Computed values

* Ni at the Σ7 (321)/[-111] symmetric tilt GB in bcc Mo, Mo substitutional site, 1.8 Å off the boundary plane, 1 solute/0.93 nm²: DFT-r2SCAN (remark: this method missed its lab check) dopant or impurity segregation energy, bulk Mo substitutional site as zero (negative if trapped) -1.08 eV